Calculated properties

According to optB88-vdW//rev-vdW-DF2, the reaction PtF6* + Si* → PtF5* + SiF* on Pt(111) (remark: the same calculation in rev-vdW-DF2 missed its lab check; the saddle is only one stage's, and another may be higher; a lower minimum lies just before the saddle; DFT didn't follow the whole path; the top lies below the separated reactants or products) has an activation barrier from the separately adsorbed reactants of -0.11 eV.

At the r2SCAN level, oxygen vacancy near the a-ZrO$_{2}$/a-SiO$_{2}$ interface (distance to interface 2 = 4.7 Å, in a-ZrO$_{2}$, Zr coordination number 2) (remark: one site in one model; includes a wider rearrangement of the stack; not converged with the cell's size; an unsure charge correction; a lower structure may be missing; the same calculation in HSE06 missed its lab check) shows an effective correlation energy U (charge +1) of -0.34 eV.

According to LAK on r2SCAN geometries, a Ga atom (bonded to 4 O; 3.65 Å from the defect) at an O vacancy (charge 0; the missing O was bonded to 1 In and 2 Ga; nearest metals Ga at 1.5 Å, Ga at 1.7 Å, In at 2.2 Å, Ga at 3.5 Å and Ga at 3.6 Å) in a-InGaO (In:Ga = 1:5) (remark: such values missed their lab check; a learned potential made the glass) has a quadrupole coupling C_Q of ⁷¹Ga of -9.0 MHz.

According to DD-r2SCAN, a Be–vacancy defect pair ($\mathrm{Be_{Ga}}$–$\mathrm{V_{Ga}}$) in wurtzite gallium nitride (total magnetization (μB): 2 for q = +2, 1 for q = +1) (remark: the same atoms are lower as another defect; such barriers missed their lab check, and real ones can be far lower) has a Marcus capture barrier (electron capture at charge +2) of 1.54 eV and a Marcus capture barrier (hole capture at charge +1) of 0.01 eV.

At the r2SCAN+rVV10 level, tetragonal ZrO$_{2}$:Y,Mo (P42/nmc, 6.25% Y and 3.12% Mo relative to all cations) (fully relaxed Zr$_{29}$Y$_{2}$MoO$_{64}$ supercell, one special quasi-random structure) shows an effective coordination number of O of 3.3 and a mean bond length of O of 2.141 Å.

At the harmonic transition-state theory on rev-vdW-DF2 level, the reaction Si3H8* → SiH3SiH2SiH2* + H* on Si-terminated tetragonal WSi2(112) precovered with 9.6 Si per nm² (1.24 nm² cell) (remark: this method missed its lab check on clean surfaces' barriers; the surface itself rearranges) shows a log10 of the backward rate constant in s⁻¹ (300 °C, per site at unit coverages) of 2.1.

At the r2SCAN+rVV10 level, a C atom (in a molecule with no bond to the surface; bonded to 2 H, C and Ga; one of 3 alike) of intact adsorbed GaEt3 on uncovered (111) face of CoSi$_{2}$ with a terminal silicon–cobalt–silicon trilayer (surface coverage 0.91 nm⁻²) (remark: at best metastable, as a reacted form is lower) shows a shortest bond length C-H of 1.09 Å, a longest bond length C-H of 1.10 Å, a bond length C-C of 1.52 Å, a bond length C-Ga of 2.01 Å and a height above the adsorbate-free surface's top heavy atom of 2.9 Å.

At the PBEsol on HSE06 geometries level, a Nb–S defect pair ($\mathrm{Nb_{Hf}}$–$\mathrm{S_{O}}$) in monoclinic hafnia [P2$_{1}$/c] (charge -1, spin 1, on the O site with 3 Hf at a mean 2.08 Å, about C1 symmetry, nucleus: S with 1 Nb at 2.34 Å, 3 Hf at 2.37 to 3.06 Å and 1 O at 2.69 Å, part of the defect, 2.34 Å from the atom with the most spin) shows a quadrupole coupling eQVzz/h of ³³S of -7.37 MHz and a net spin on the atom (in its Voronoi cell) of 0.062 electrons.

At the transition-state theory on r2SCAN+rVV10 level, a single chlorine atom on the (0001) face of rhenium (remark: this method missed its lab check on barriers) shows a rate per path of hopping in the easiest direction (25 °C) of 8.4e+07 s⁻¹, a rate per path of hopping in the easiest direction (100 °C) of 7.7e+08 s⁻¹, a rate per path of hopping in the easiest direction (250 °C) of 9.5e+09 s⁻¹ and a rate per path of hopping in the easiest direction (400 °C) of 3.8e+10 s⁻¹.

At the HSE06 on r2SCAN geometries level, a Zn atom (bonded to 4 O; 3.92 Å from the defect) at an O vacancy (charge +2; the missing O was bonded to 1 Ga and 3 Zn; nearest metals Ga at 2.1 Å, Zn at 2.2 Å, Zn at 2.3 Å, Zn at 2.4 Å and Zn at 3.7 Å) in a-GaZnO (Ga:Zn = 1:1) (remark: such values missed their lab check; a learned potential made the glass) shows a quadrupole coupling C_Q of ⁶⁷Zn of -10.6 MHz.

At the r2SCAN on r2SCAN+rVV10 geometries level, a Si atom (bonded to 3 C and Cl) of intact adsorbed SiMe3Cl on clean InP(110) surface (surface coverage 0.68 nm⁻²) shows a Bader charge of Si (ground state) of 2.79 e, a Bader charge of Si (with the core hole, counting its charge) of 1.84 e and an adsorbate's gain of Bader electrons with the core hole (which overstates the charge transfer) of 0.14.

According to LAK on r2SCAN geometries, a Zn atom (neighbours O at 1.87, 1.91 and 1.93 Å; nearest metal Zn at 2.79 Å; 2.8 Å from the defect) at an O vacancy (charge +2; the missing O was bonded to 4 Zn; nearest metals Zn at 2.0 Å, Zn at 2.4 Å, Zn at 2.8 Å, Zn at 2.8 Å and Zn at 3.1 Å) in a-InZnO (In:Zn = 1:2) (remark: such values missed their lab check; a learned potential made the glass; includes a lasting rearrangement of the glass) has a quadrupole coupling C_Q of ⁶⁷Zn of 54.5 MHz and a field-gradient asymmetry η of 0.04.

According to harmonic transition-state theory on rev-vdW-DF2, the elementary step SiH$_{2}$Cl$_{2}$* → SiH$_{2}$Cl* + Cl* on NbSi$_{2}$(10-12) (Si termination) with CH$_{3}$ pre-adsorbed at 7.8 per nm² (cell cross-section 1.53 nm^2) (remark: this method missed its lab check on clean surfaces' barriers; the surface itself rearranges; the layer rearranges into a higher form than its reference, and a lower one may exist; may include a further rebuilding of the surface; any barrier to entering the layer is left out) has a log10 of the reaction probability per collision from the gas (300 °C, if the layer doesn't block it) of -10.5.

At the HSE06 level, Se on Si's site next to Sn on Si's site in diamond cubic Si [Fd-3m] (charge +1, spin 1/2, about C3v symmetry, nucleus: Si with 4 Si at 2.35 to 2.36 Å, 3.7 Å from the atom with the most spin, mean of 6 alike) (remark: probably depends on the cell's size) shows a net spin on the atom (in its Voronoi cell) of 0.012 electrons, a net s spin on the atom (in its PAW sphere) of 0.001 electrons, a net p spin on the atom (in its PAW sphere) of 0.001 electrons and a net d spin on the atom (in its PAW sphere) of 0.001 electrons.

According to r2SCAN-D4/SMD//B3LYP-D4, H$_{3}$PO$_{4}$-induced Ti–N bond rupture in the oxidized titanium nitride surface model Ti(OH)$_{3}$-NHTi(OH)$_{3}$ under aqueous conditions (3 added explicit waters, c(etchant) = 1 mol/L, via initial addition of the new group to the metal) (remark: this method missed its lab check; includes the metal's uptake of water; the metal may hold too few waters; forms with a further bridge, which can be much lower, were left out) has a Gibbs energy of the reactant complex relative to the separated reactants (25 °C) of -50.0 kJ/mol, a Gibbs energy of the first transition state relative to the separated reactants (Ti-O forms, 25 °C) of -31.2 kJ/mol, a Gibbs energy of the intermediate relative to the separated reactants (with the bond whole and a new group other than water on the metal, 25 °C) of -82.0 kJ/mol and a Gibbs energy of the product complex relative to the separated reactants (25 °C) of -129.9 kJ/mol.

According to rev-vdW-DF2, the SiH$_{4}$ adsorbate on the silicon-terminated (10-12) face of TaSi$_{2}$ already covered by 11.8 additional silicon atoms per square nanometer (cell cross-section 1.53 nm^2) has a longest Si-H bond length within the adsorbate of 1.50 Å.